compound, space group, method, result
RbLiHgTe₂, I-4m2, MS0, ΔH_f -0.86 eV/atom
MnNiP, P4/nmm, WC, theoretical E_g 0.00 eV